{"compound": "Rb2AgCuTe2", "space_group": "P-6m2", "method": "PBEsol", "calculated bandgap [eV]": 0.35}
{"compound": "HfZrCN", "space_group": "Pmm2", "method": "HSE06", "calculated bandgap [eV]": 0.00}
{"compound": "potassium", "space_group": "Im-3m", "system": "+2% (001) biaxial strain, out-of-plane dimension fixed", "method": "optPBE-vdW", "calculated bandgap [eV]": 0.00, "observed": "unstrained K (bcc, Im-3m): band gap = 0 eV (a metal, no gap)"}
{"compound": "Ac2 Se2 Te1", "space_group": "P-3m1", "method": "HSE06", "calculated bandgap [eV]": 2.63}
{"compound": "D022 titanium trialuminide", "space_group": "I4/mmm", "method": "HISS", "calculated bandgap [eV]": 0.00, "observed": "TiAl3 (phase not stated): band gap = 0 eV (metallic, no gap)"}
{"compound": "zinc sulfide", "space_group": "R3m", "system": "+4.5% equibiaxial strain in (0001)", "method": "HSE06", "calculated bandgap [eV]": 2.84, "observed": "unstrained ZnS (sphalerite, F-43m): band gap = 3.6 eV (at Γ)"}
{"compound": "Ca1 In1 S1 Y2", "space_group": "P4/mmm", "system": "in the unit cell of CaLa2InS", "method": "HSE06", "calculated bandgap [eV]": 0.00}
{"compound": "Cd3 Mg3 Se5 Te1", "space_group": "P3m1", "method": "PBEsol+SOC", "remark": "doubtful: the gap is so narrow that the bands may be crossed or inverted", "calculated bandgap [eV]": 0.14}